Calculations on a substitutional Ga impurity at the Ir site in Al3 Ir1 (space group P63/mmc) (12.5% Ga) with r²SCAN (remark: doubtful) yield a density of states within about 0.4 eV of the Fermi level of 0.253 states/eV per atom. With r²SCAN, we obtain for a substitutional Zn impurity at the In site (next to 8 In, 2 La and 2 Y) in In6 La1 Y1 (space group P4/mmm) (1 in 24) a density of states within about 0.4 eV of the Fermi level of 0.434 states/eV per atom.